Simulation summary

* hexagonal WO3 in P6/mmm: DFT (PBEsol) energy relative to the P4/ncc structure 18.53 meV/atom